Computed values

compound & space group & case & method & remark & result \\
\hline
CuAu-ordered GaAlAs$_{2}$ & #115 & point defect C$_{\mathrm{As}}$, an ordered alloy & r2SCAN meta-GGA & - & Q$_{Bader}$(C), q = -1 -2.18 e \\
beta-molybdenum disilicide & - & point defect C$_{\mathrm{i}}$ & r2SCAN meta-GGA & may be far off, from a poor partition & Q$_{Bader}$(C), q = 0 -2.29 e; Q$_{Bader}$(C), q = -2 -2.74 e \\
HfZrO$_{4}$ (HZO) & #4 & point defect C$_{\mathrm{Hf}}$, an ordered alloy & r2SCAN meta-GGA & - & Q$_{Bader}$(C), q = +4 2.32 e; Q$_{Bader}$(C), q = +3 2.33 e; Q$_{Bader}$(C), q = 0 2.33 e; Q$_{Bader}$(C), q = -2 1.20 e; Q$_{Bader}$(C), q = -3 0.68 e; Q$_{Bader}$(C), q = -4 0.27 e \\
normal spinel magnesium aluminate & - & point defect C$_{\mathrm{O}}$ & r2SCAN meta-GGA & this charge state isn't settled & Q$_{Bader}$(C), q = +4 1.03 e; Q$_{Bader}$(C), q = +3 0.20 e; Q$_{Bader}$(C), q = +1 -1.05 e; Q$_{Bader}$(C), q = 0 -1.74 e; Q$_{Bader}$(C), q = -1 -2.39 e; Q$_{Bader}$(C), q = -2 -3.02 e \\
InAs (indium arsenide) & - & point defect C$_{\mathrm{As}}$ & r2SCAN+rVV10 & - & Q$_{Bader}$(C), q = -1 -1.35 e \\